First-principles data

formula; symmetry; system; functional; result
PbSi2CGe2; Imm2; on the lattice of SnSi2CGe2; optB86b-vdW; DOS near EF (about ±0.2 eV) 0.279 states/eV per atom
SSeTa; -; nanosheet; DFT-PBEsol; DOS near EF (about ±0.2 eV) 0.769 states/eV per atom
Sr2ZrRuO6; I4/m; +4.5% biaxial strain in the (001) plane; TPSS; "DOS near EF (about ±0.2 eV) 0.254 states/eV per atom; DOS spin polarization near EF -99.49 %; largest local spin magnetic moment μ_spin 1.417 μ_B"
N4NbTa2V; No. 156; at the lattice parameters of ZrTa2NbN4; rev-vdW-DF2; "DOS near EF (about ±0.2 eV) 0.404 states/eV per atom; largest local spin magnetic moment μ_spin 0.088 μ_B"
Sr2HfNbO6; P4/mmm; -; r2SCAN+rVV10; DOS near EF (about ±0.2 eV) 0.285 states/eV per atom
tungsten diboride; No. 166; -; revPBE; DOS near EF (about ±0.2 eV) 0.297 states/eV per atom
SnTi3; No. 63; -; DFT-PBE; DOS near EF (about ±0.2 eV) 0.994 states/eV per atom
cupric oxide; No. 131; -; DFT-PBEsol; "DOS near EF (about ±0.2 eV) 0.548 states/eV per atom; average Fermi velocity 3.050 10⁵ m/s"